Calculations on a C atom (in a molecule with no bond to the surface; bonded to 3 H and C) of intact adsorbed acetic acid on α-cristobalite SiO2 (101) with silanol number α_OH = 4.9 nm⁻² (single silanols) (surface concentration Γ = 0.61 nm⁻²) with r2SCAN on r2SCAN+rVV10 geometries yield a Bader charge of C (ground state) of 0.02 e, a Bader charge of C (with the core hole, counting its charge) of -1.12 e and an adsorbate's gain of Bader electrons with the core hole (which overstates the charge transfer) of 0.06.